DFT results

K segregated at the Σ9 (221)[1-10] symmetric tilt grain boundary in fcc Au, solute swapped for an Au atom 2.5 Å from the plane of the boundary, one per 0.77 nm² of boundary area; DFT-r2SCAN (remark: this method missed its lab check); impurity segregation energy with respect to the substitutional position in bulk Au (negative = attractive): -0.53 eV